Simulation summary

compound  symmetry  theory  result
Sr$_2$CaI$_6$  C2/m, no. 12  TASK  hole mass (harmonic mean over directions) 1.153 m_e
In$_2$Se  P2$_1$/m, no. 11  r2SCAN  density of states within about 0.4 eV of the Fermi level 0.251 states/eV per atom; shear modulus (Hill average) 21.19 GPa; Young's modulus (Hill average) 53.57 GPa; Poisson's ratio (Hill average) 0.264; longitudinal speed of sound in a polycrystal 3.221 km/s; transverse speed of sound in a polycrystal 1.824 km/s
monoclinic AlNbO$_4$  -  PBEsol+DMFT  largest lasting moment of a d shell in the paramagnet 0.026 μB; largest instantaneous moment of a d shell 1.372 μB
Y$_3$Ga$_2$Ge$_2$  C2/m, no. 12  BEEF-vdW  volume 22.4 Å³ per atom